Calculated properties

PET-OMAD-S (machine-learned potential) run on B5N3P2 (space group R3m), neutral P-on-B antisite (site 3 of 5), 40-atom cell, from the pure elements finished: formation energy = 4.6 eV
r²SCAN run on (101) intermetallic MnCo3Al2 surface (space group P4/mmm, tetragonal), d_slab = 10.7 Å (remark: doubtful: the cell isn't fully relaxed) finished: DOS within ~0.2 eV of E_F = 0.399 states/eV per atom, spin polarisation near the Fermi level = 7.10 %, largest local spin magnetic moment μ_spin = 3.795 μB